When Zr on In's site in In3AlAs4 (space group P-43m) (an ordered alloy) is calculated with HSE06, the nearest-neighbour Zr–As distance, charge state +1 is 2.60 angstrom and the magnitude of the Zr displacement from its lattice site for defect charge +1 is 0.02 angstrom.